{"compound": "cubic intermetallic GdAgCu4", "space_group": "F-43m, cubic", "method": "DFT-r2SCAN", "density of states within about 0.4 eV of the Fermi level [states/eV per atom]": 0.453, "spin polarisation near the Fermi level [%]": -8.30, "largest spin moment on one atom [μB]": 6.855}
{"compound": "orthorhombic Sr3LaTaAl3O12", "space_group": "Amm2, orthorhombic", "system": "neutral missing aluminum atom (site 2 of 2), 40-atom supercell, referenced to the pure elements", "method": "MACE-MPA-0 (machine-learned potential)", "defect formation energy [eV]": 11.9}
{"compound": "rhombohedral silver lead manganese chloride (Ag2PbMnCl6)", "space_group": "R-3, rhombohedral", "system": "(11-20) face, slab thickness = 13.3 Å", "method": "r²SCAN+rVV10", "net moment [μB per atom]": 0.5}
{"compound": "intermetallic ScHfCu", "system": "slab cut parallel to the (100) plane, around 8 angstroms thick, outermost copper swapped out for gold", "method": "DFT-PBEsol", "work function [eV]": 3.6}
{"compound": "NbSi4C5", "space_group": "P3m1", "system": "Ta substituting for Nb, 1 in 7", "method": "DFT-r2SCAN", "substitution energy [eV]": -0.2}
{"compound": "orthorhombic yttrium iridium rhodium germanide (Y2IrRh3Ge4)", "space_group": "C222, orthorhombic", "system": "bismuth on the germanium site (next to 1 Ge and 4 Rh), substitution level 1/12", "method": "DFT-PBEsol", "density of states within about 0.4 eV of the Fermi level [states/eV per atom]": 0.469}
{"compound": "trigonal tantalum niobium carbide (Ta5NbC6)", "space_group": "P-3m1, trigonal", "system": "neutral tantalum-on-niobium antisite, 48-atom supercell, referenced to the pure elements", "method": "r²SCAN+SOC", "remark": "doubtful: it includes the strain energy of another functional's geometry", "defect formation energy [eV]": -0.1}
{"compound": "orthorhombic ordered Zr0.125Ti0.875N", "space_group": "Cmmm, orthorhombic", "system": "neutral missing nitrogen atom (site 2 of 3), supercell of 32 atoms", "method": "r²SCAN+rVV10", "density of states within about 0.4 eV of the Fermi level [states/eV per atom]": 0.414}
{"compound": "monoclinic tungsten titanium vanadium carbide (WTi2VC4)", "space_group": "C2/m, monoclinic", "system": "(010) face, slab thickness = 4.5 Å", "method": "DFT-PBEsol", "surface energy [J/m²]": 3.6}
{"compound": "rhombohedral B4PAs2Sb", "space_group": "R3m, rhombohedral", "system": "(11-20) face, slab thickness = 8.5 Å", "method": "DFT (LDA)", "ionization potential [eV]": 5.2}
{"compound": "monoclinic niobium manganese sulfide (NbMn2S6)", "space_group": "C2/m, monoclinic", "system": "2D sheet, 2-layer", "method": "r²SCAN+D3(BJ)", "work function [eV]": 5.5}
{"compound": "monoclinic LaAsP", "space_group": "P21/c, monoclinic", "system": "(001) face, slab thickness = 10.1 Å", "method": "HSEsol+SOC", "ionization potential [eV]": 3.6}
{"compound": "monoclinic Hf2N2O", "space_group": "P21/m, monoclinic", "method": "DFT-r2SCAN", "volume [Å³ per atom]": 12}
{"compound": "tetragonal Zr2Pd2Ag2InAl", "space_group": "P-4m2, tetragonal", "system": "neutral indium-on-palladium antisite, supercell of 32 atoms", "method": "DFT-r2SCAN", "density of states within about 0.4 eV of the Fermi level [states/eV per atom]": 0.323}
{"compound": "NiCu2Al", "space_group": "I-4m2", "method": "DFT-PBEsol", "density of states within about 0.4 eV of the Fermi level [states/eV per atom]": 0.404}
{"compound": "Sr2InGaO5", "space_group": "Ima2", "method": "DFT-PBEsol", "mean electron mass [electron masses]": 0.29}
{"compound": "trigonal intermetallic Pt3Ag2", "space_group": "P-3m1, trigonal", "system": "(10-11) face, slab thickness = 9.4 Å", "method": "DFT-r2SCAN", "calculated band gap [eV]": 0.0}
{"compound": "tetragonal manganese nitride (MnN)", "space_group": "I4/mmm, tetragonal", "system": "lithium on the manganese site, substitution level 1/16", "method": "PBEsol+DMFT", "largest lasting moment of a d shell in the paramagnet [μB]": 3.221, "largest instantaneous moment of a d shell [μB]": 3.482}
{"compound": "YRuGa", "space_group": "P-6m2", "system": "neutral Ga vacancy, 36-atom cell", "method": "HSE03", "density of states within about 0.4 eV of the Fermi level [states/eV per atom]": 0.510}
{"compound": "monoclinic SnSi4C2Ge3", "space_group": "Cm, monoclinic", "system": "neutral carbon self-interstitial, supercell of 30 atoms", "method": "GFN1-xTB (tight binding)", "density of states within about 0.4 eV of the Fermi level [states/eV per atom]": 0.228}
{"compound": "ilmenite-type CuVO3", "space_group": "R-3, rhombohedral", "system": "zirconium on the copper site, substitution level 1/8", "method": "r²SCAN+D3(BJ)-ATM", "calculated gap between filled and empty levels [eV]": 0.064}
{"compound": "tetragonal intermetallic Ru2CoNi2Al5", "space_group": "P4/mmm, tetragonal", "system": "(110) face, slab thickness = 4.2 Å", "method": "DFT-r2SCAN", "work function [eV]": 4.8}
{"compound": "yttrium iridium oxide (YIr2O6)", "system": "slab cut parallel to the (11-20) plane, ~10 Å thick, indexed on the ordered crystal's axes, outermost O replaced by C", "method": "DFT-r2SCAN", "calculated band gap [eV]": 0.0}
{"compound": "Ba2Y2O5", "space_group": "C2/m", "method": "DFT-r2SCAN", "volume [Å³ per atom]": 17}